Calculated properties

When α-PbO2-type germanium(IV) oxide is calculated with r²SCAN+U, the net magnetic moment is 0.0 μB per atom.